Simulation summary

Within GGA-PBEsol, Sn_{Ga} in TaNiGa [P31m, no. 157] (on 1 of 9 sublattice sites) is found to have a N(E) within ~0.4 eV of E_F of 0.618 states/eV per atom.
La4PdSeO2 [P2/m, no. 10] was studied in mBEEF, where its N(E) within ~0.4 eV of E_F equals 0.546 states/eV per atom.
Neutral v_{Nb} in Z phase (NbCrN) (24-site supercell) was studied in GGA-PBEsol, where its N(E) within ~0.4 eV of E_F equals 0.479 states/eV per atom.
Neutral v_{Sn} in Zr2Sn [I4/mmm, no. 139] (27-site supercell) was studied in GGA-PBEsol (remark: doubtful: the average over energy may be far from the value at the Fermi level itself, and can even change the other way), where its N(E) within ~0.4 eV of E_F equals 0.855 states/eV per atom.
Within GGA-PBEsol, Ni15SiAl16 [Fm-3m, no. 225] is found to have a N(E) within ~0.4 eV of E_F of 0.372 states/eV per atom.
Within GGA-PBEsol, Ni5Si [Cmmm, no. 65] is found to have a N(E) within ~0.4 eV of E_F of 1.143 states/eV per atom, a spin polarization ratio near the Fermi energy of -13.65 % and a largest local magnetic moment (spin contribution) of 0.162 Bohr magnetons.
Neutral In_{Pt} in Y2Pt2In3 [C2/m, no. 12] (28-site supercell) was studied in GGA-PBEsol, where its N(E) within ~0.4 eV of E_F equals 0.559 states/eV per atom.
Nb2CuCS2 [P3m1] was studied in HSE, where its N(E) within ~0.4 eV of E_F equals 0.212 states/eV per atom.
Within revTPSS, CrSb3Se8 [R-3m, no. 166] is found to have a N(E) within ~0.4 eV of E_F of 0.311 states/eV per atom, a spin polarization ratio near the Fermi energy of -0.35 % and a largest local magnetic moment (spin contribution) of 2.662 Bohr magnetons.
Within GGA-PBEsol, La_{Sr} in SrCuAs [I41md, no. 109] (on 1 of 10 sublattice sites) is found to have a N(E) within ~0.4 eV of E_F of 0.300 states/eV per atom.
Ti4SnC2Se [P-6m2] was studied in TASK, where its N(E) within ~0.4 eV of E_F equals 0.401 states/eV per atom.
Within AM05, Heusler NbNi2Sn is found to have a N(E) within ~0.4 eV of E_F of 0.744 states/eV per atom.
B1 CdSe was studied in GGA-PBEsol, where its N(E) within ~0.4 eV of E_F equals 0.285 states/eV per atom.
Ge_{In} in CsCl-type RhIn (on 1 of 16 sublattice sites) was studied in r²SCAN, where its N(E) within ~0.4 eV of E_F equals 0.520 states/eV per atom.
Within GGA-PBEsol, neutral v_{La} (site 1 of 5) in La12Y3In [P4/mmm, no. 123] (32-site supercell) is found to have a N(E) within ~0.4 eV of E_F of 1.433 states/eV per atom.
Ge2SiC [R3m, no. 160] was studied in GGA-PBEsol, where its N(E) within ~0.4 eV of E_F equals 0.195 states/eV per atom.
Within SOGGA11, Cd_{Ti} (6-fold site) in eta-carbide-type Ti4Cu2O (on 1 of 16 sublattice sites) is found to have a N(E) within ~0.4 eV of E_F of 1.023 states/eV per atom, a total spin magnetic moment of the cell of 0.002 Bohr magnetons and a largest local magnetic moment (spin contribution) of 0.000 Bohr magnetons.
Within r²SCAN, Zr substituting for Sc in Sc2RuBi [P4/mmm] (1 in 16) is found to have a N(E) within ~0.4 eV of E_F of 0.392 states/eV per atom.
MgHf4N5 [I4/m, no. 87] was studied in MS-B86bl, where its N(E) within ~0.4 eV of E_F equals 0.198 states/eV per atom.
Within rVV10, S_{Se} (site 2 of 4) in Mo3VSe8 [Pmm2, no. 25] (12.5% S-doped) is found to have a N(E) within ~0.4 eV of E_F of 0.393 states/eV per atom.
Sn_{Nb} in Nb2C [P-3m1, no. 164] (on 1 of 18 sublattice sites) was studied in GGA-PBEsol, where its N(E) within ~0.4 eV of E_F equals 0.464 states/eV per atom.
Ir_{Co} in Ti4Co [I4/m, no. 87] (on 1 of 5 sublattice sites) was studied in HSE, where its N(E) within ~0.4 eV of E_F equals 0.824 states/eV per atom.
Within GGA-PBEsol, neutral N_{C} in VW2CN2 [P-6m2, no. 187] (24-site supercell) is found to have a N(E) within ~0.4 eV of E_F of 0.388 states/eV per atom.
Neutral Sc_{Ir} in Sc2IrCu [P4/mmm, no. 123] (32-site supercell) was studied in r2SCAN+rVV10, where its N(E) within ~0.4 eV of E_F equals 0.632 states/eV per atom.